DFT results

r2SCAN meta-GGA predicts that F at the Σ11 (332)[1-10] symmetric tilt grain boundary in fcc Cu (one solute atom per 1.20 nm²) (remark: not checked against measurements) has a free-surface segregation energy from a substitutional site in bulk Cu (negative if bound) (solute left where the cleavage finds it) of -1.73 eV.